At the LDA level, RbHBrI (Pm) shows an orientationally averaged electronic relative permittivity εr,∞ of 2.669 and a long-wavelength refractive index n∞ averaged over polarisation directions of 1.634.
At the AM05 level, GaAl3BAs5 (R3m) (-2.25% isotropic strain within the (0001) plane) shows a computed band-gap energy of 0.35 eV.
According to PBEsol, Cd3Se2Te (Imm2) has an atomic volume of 30.0 Å3/atom.
At the LDA level, the La-Pd-Ga compound LaPdGa (C2/m) shows a computed band-gap energy of 0.00 eV.
According to PET-OMAD-S (machine-learned potential), the Zr-Cu-Ga-Al compound ZrCuGaAl (Pmmm) has an arithmetic mean of the Voigt and Reuss shear moduli of 64.30 GPa, a Young's modulus (Voigt–Reuss–Hill average) of 160.9 GPa, a Poisson's ratio νH in the Hill approximation of 0.251, a longitudinal wave velocity of the polycrystalline aggregate of 5.410 km s⁻¹, an aggregate shear-wave velocity VS of 3.120 km s⁻¹ and a ΘD (elastic) of 411.0 K.
When LaIr2 (Fd-3m) is measured, the band gap is 0 eV (a metal, no gap). According to PBEsol, the La-Ir compound LaIr2 (Fd-3m) has a computed band-gap energy of 0.00 eV.
At the PET-OMAD-S (machine-learned potential) level, CaAl2Se3S (Ccc2) shows an arithmetic mean of the Voigt and Reuss shear moduli of 19.91 GPa, a Young's modulus (Voigt–Reuss–Hill average) of 50.59 GPa, a highest Gamma-point phonon wavenumber of the calculated cell of 465.4 1/cm, a mixing energy relative to CaAl2Se4 and CaAl2S4 in the Cccm structure of 7.545 meV/atom, a Poisson's ratio νH in the Hill approximation of 0.270 and a longitudinal wave velocity of the polycrystalline aggregate of 4.170 km s⁻¹.
According to AM05, the tantalum nitride TaN (P6_3/mmc) has a N(E) within ~0.4 eV of EF of 0.180 states/eV per atom.
Measurements on Ag2CdSnS4 (orthorhombic) find a density of 4.9521 g/cm³ (X-ray density). According to r2SCAN, the silver cadmium tin sulfide Ag2CdSnS4 (Pm) has an a-axis lattice constant of 6.779 Å, a lattice parameter b of 4.024 Å, a unit-cell parameter c of 7.279 Å, a density ρ of 4.809 g cm⁻³, a ⟨dNN⟩ of 2.447 Å and a cell angle beta (conventional cell) of 90.60 °.
At the PBEsol level, the sodium aluminum selenide NaAlSe2 (R-3m) shows a static relative permittivity of 13.5.
Experimentally, ZnS (P63mc) has a band gap of 3.84 eV (6H). According to AK13, 6H-ZnS has a computed band-gap energy of 3.75 eV.
At the HSE03 level, the nickel boride Ni2B (I4/mcm) (-2% isotropic strain within the (001) plane) shows a wavenumber of the lowest-lying optical phonon at the Brillouin zone centre (negative if imaginary) of 115.5 1/cm.